{"compound": "SiO2 on Si(001) (model 2)", "system": "O vacancy with added H (charge +1; 1.3 Å into the Si from the interface; nearest its centre are Si at 0.9 Å, H at 1.1 Å and O at 1.9 Å) in a stack", "method": "PBEsol on HSE06 geometries", "remark": "atoms' shifts narrowly missed their lab check; one small model of the interface", "initial-state Si 2p binding-energy shift caused by the defect (mean over 2 atoms 3.1 Å from the defect's centre, the highest in value of 3 sorts there) [eV]": 0.59, "defect-induced initial-state ΔEB(O 1s) for one atom at a distance of 3.4 Å from the defect center [eV]": 0.46, "defect-induced initial-state ΔEB(O 1s) for one atom at a distance of 3.6 Å from the defect center [eV]": 0.61, "defect-induced initial-state ΔEB(O 1s) for one atom at a distance of 3.9 Å from the defect center [eV]": 0.43, "defect-induced initial-state ΔEB(Si 2p) for one atom at a distance of 3.9 Å from the defect center [eV]": 0.37, "defect-induced initial-state ΔEB(Si 2p) for one atom at a distance of 4.0 Å from the defect center [eV]": 0.44}